Simulation summary

a mean-field microkinetic model on optB88-vdW//rev-vdW-DF2 (worse than guessing on published processes) run on thermal-mode ALD Ir on Ir(111) (precursor: Ir(2,4-pentanedionate)(CO)2, co-reactant: Si2H6), doses: 10 Pa for 2 s then 100 Pa for 10 s, with 5 s purges, acac: acetylacetonate (remark: this model missed its lab check; the model has no sink for the precursor's carbon, so any that stays limits growth; unlimited, CVD-like growth from an endless supply of gas, with solid SiC favoured) finished: net Ir GPC at 300 °C = 0.55 atoms/nm², net Ir GPC at 400 °C = 8.2 atoms/nm²
a mean-field microkinetic model on r2SCAN+rVV10//rev-vdW-DF2 (worse than guessing on published processes) run on IrSi growth on Si-terminated IrSi(011) (unit cell with b < a < c) by thermal ALD with IrH(PF3)4, SiCl4 and H2 dosed in that order, doses: 10 Pa for 2 s then 100 Pa for 10 s then 100 Pa for 10 s, with 5 s purges (remark: this model missed its lab check; growth from the precursor alone may be false; some by-products' volatility is assumed; saturation is unsure, as dense layers rebuild the surface; no growth of IrSi, with solid IrP2 favoured; that may be false, as this functional puts deposition too far uphill; not yet steady) finished: net Ir GPC at 200 °C = 0.00 atoms/nm², net Si GPC at 200 °C = 0.00 atoms/nm², net Ir GPC at 300 °C = 0.00 atoms/nm², net Si GPC at 300 °C = 0.00 atoms/nm², net Ir GPC at 400 °C = 0.042 atoms/nm², net Si GPC at 400 °C = 0.046 atoms/nm²